Computed values

crystal  symmetry  case  method  result
Rh3Bi2Se2  C2/m  -  optB86b-vdW  density of states within about 0.4 eV of the Fermi level 0.504 states/eV per atom
Sc2Zr2BiAs  I4mm  neutral Bi vacancy, 30-atom cell  r2SCAN meta-GGA  mean outward shift of the defect site's first shell of neighbours -0.092 Å; largest shift of a host atom 0.180 Å